Calculated properties

compound & space group & case & theory & remark & result \\
\hline
monoclinic ZrO$_2$ & - & $\mathrm{Ca_{Zr}}$ center & DFT-r2SCAN & this charge state isn't settled & Bader charge of the Ca atom in charge state +1 1.56 e \\
alpha-Al2O3 & R-3c & Ca on Al's site & DFT-r2SCAN & - & Bader charge of the Ca atom in charge state -1 1.51 e \\
AlAs & - & $\mathrm{Ca_{Al}}$ center & DFT-r2SCAN & - & Bader charge of the Ca atom in charge state +1 1.42 e; Bader charge of the Ca atom in charge state -1 1.39 e \\
H-covered GaN(0001)-2×2 with N adatoms & - & neutral Ca atom on Ga's site, 1.05 nm² cell & r2SCAN+rVV10 & includes a rearrangement of the surface; the polar slab has an unscreened field & Bader charge of the Ca atom (in the top atomic layer (a covered site)) 1.49 e \\
4H-SiC & P63mc & Ca on C's site, on the 2b site with 4 Si neighbours at a mean 1.88 Å & DFT-r2SCAN & this charge state isn't settled & Bader charge of the Ca atom in charge state 0 0.93 e \\
molybdenite (MoS$_2$) & #194 & $\mathrm{Ca_{Mo}}$ center & r2SCAN+rVV10 & - & Bader charge of the Ca atom in charge state 0 1.32 e \\
Zn$_2$SnO$_4$ & #91 & $\mathrm{Ca_{Zn}}$ center, Wyckoff position 4c, coordinated by 4 O at an average distance of 1.99 Å & DFT-r2SCAN & - & Bader charge of the Ca atom in charge state 0 1.59 e \\
CaF2(111) & - & top Ca atom (originally bonded to 7 F) carrying 1 NH3, 1.52 nm² cell & r2SCAN+rVV10 & - & Bader charge of the Ca atom 1.69 e; total Bader charge of the ligands 0.04 e; outward movement of the Ca atom 0.12 Å; smallest bond length linking the calcium atom to the surface 2.36 Å; CN of Ca to the surface (remaining bonds, excluding ligands) 7 \\
GeSi$_3$ & #115 & $\mathrm{Ca_{Ge}}$ center, atomically ordered alloy & DFT-r2SCAN & this charge state isn't settled; may be far off, from a poor partition & Bader charge of the Ca atom in charge state +1 1.38 e; Bader charge of the Ca atom in charge state -1 1.36 e; Bader charge of the Ca atom in charge state -2 1.35 e \\